DFT results

HISS run on NiB4 (R-3m, #166) finished: near-Fermi-level density of states (DOS, window half-width ≈ 0.4 eV) = 0.090 states/eV per atom
r2SCAN+rVV10 run on TiMo2NbTe8 (Pmm2, #25) finished: near-Fermi-level density of states (DOS, window half-width ≈ 0.4 eV) = 0.582 states/eV per atom
AM05 run on MnGa (R-3m, #166), Si_Ga defect (site 1 of 3), 1 in 13 finished: near-Fermi-level density of states (DOS, window half-width ≈ 0.4 eV) = 0.739 states/eV per atom, spin polarisation in the vicinity of the Fermi level = 5.40 %, largest atomic spin magnetic moment = 2.603 μ_B
HSE run on CoPdP (P4/nmm), Rh substituting for Co, 1 in 8 finished: near-Fermi-level density of states (DOS, window half-width ≈ 0.4 eV) = 0.184 states/eV per atom
HSEsol run on Mo4GaGeC2 (P-6m2, #187), Zn_Ge defect, 1 in 4 finished: near-Fermi-level density of states (DOS, window half-width ≈ 0.4 eV) = 0.413 states/eV per atom
HSE run on TaRuPd2 (P4/mmm, #123), Hf_Ta defect, 1 in 8 finished: near-Fermi-level density of states (DOS, window half-width ≈ 0.4 eV) = 0.500 states/eV per atom
GGA-PBEsol run on CrCo2Ge (Cmmm, #65) finished: near-Fermi-level density of states (DOS, window half-width ≈ 0.4 eV) = 0.782 states/eV per atom, spin polarisation in the vicinity of the Fermi level = 74.55 %, largest atomic spin magnetic moment = 1.959 μ_B
GGA-PBEsol run on A15 Nb3Al, Co_Nb defect, 1 in 24 finished: near-Fermi-level density of states (DOS, window half-width ≈ 0.4 eV) = 1.141 states/eV per atom
r2SCAN+rVV10 run on Cu7Ge (Immm, #71) finished: near-Fermi-level density of states (DOS, window half-width ≈ 0.4 eV) = 0.274 states/eV per atom
r²SCAN run on Sc4AuCu2Ga (R-3m, #166), Ag_Au defect, 1 in 4 finished: near-Fermi-level density of states (DOS, window half-width ≈ 0.4 eV) = 0.670 states/eV per atom
GGA-PBEsol run on Co2Ge (P4/nmm), Al substituting for Ge, 1 in 8 finished: near-Fermi-level density of states (DOS, window half-width ≈ 0.4 eV) = 1.101 states/eV per atom, spin polarisation in the vicinity of the Fermi level = -58.71 %, net spin magnetic moment per cell = 15.17 μ_B, largest atomic spin magnetic moment = 1.061 μ_B
HSE run on Hf2GeAs3 (P-4m2), neutral As vacancy (5-fold site), 24-atom cell finished: near-Fermi-level density of states (DOS, window half-width ≈ 0.4 eV) = 0.194 states/eV per atom